DFT results

With transition-state theory on HSE06-D3(BJ)//r2SCAN+rVV10, we obtain for the reaction O-H* + Hf(NMe2)4 → O-Hf(NMe2)3* + HNMe2 (Hf(NMe2)4 = tetrakis(dimethylamido)hafnium) at a full inhibitor layer of 2,2,6,6-tetramethyl-3,5-heptanedione (enol) (bound by Hthd + OH* → C11H19O2* + H2O; 1.4 per nm²), less one molecule per cell, on amorphous SiO2 with 4.1 OH per 100 Å² of surface (1.45 nm² supercell, gas pressure 10 Pa) (remark: not checked against measurements; from a constrained structure, not a true saddle; one patch of a glass that a learned potential made; other bonds change too; the slab has a lower form; with estimated vibrations) a log10 of the net rate per site in s⁻¹, ignoring competing reactions (150 °C) of 4.1, a log10 of the net rate per site in s⁻¹, ignoring competing reactions (250 °C) of 3.2 and a log10 of the net rate per site in s⁻¹, ignoring competing reactions (350 °C) of 1.9.
With transition-state theory on ωB97M-V//r2SCAN+rVV10, we obtain for the reaction BuSH → SBu* + H* (by S-H scission, opening one of the surface's Si-N bonds; BuSH = butanethiol) on β-Si3N4(0001) with 6.0 Si-H and 6.0 NH per nm² (1.50 nm² cell, gas at 10 Pa) (remark: r2SCAN+rVV10 missed its lab check on sticking probabilities; a lower path may exist; the product can fall back, so it assumes a further step that takes 1 s; with estimated vibrations) a log10 of the net rate per site in s⁻¹, ignoring competing reactions (150 °C) of -20.9, a log10 of the net rate per site in s⁻¹, ignoring competing reactions (250 °C) of -19.6, a log10 of the net rate per site in s⁻¹, ignoring competing reactions (350 °C) of -18.7 and a log10 of the net rate per site in s⁻¹, ignoring competing reactions (450 °C) of -18.0.